CsCaSbCl6 (space group P312) was studied in v2-sregTM, where its CBM effective mass equals 1.30 m_e. Within PBEsol, Cs3Ag2Cl2Br3 (space group I4/mmm) (-1% uniaxial strain along [110]) is found to have a computed direct band gap of 2.445 eV.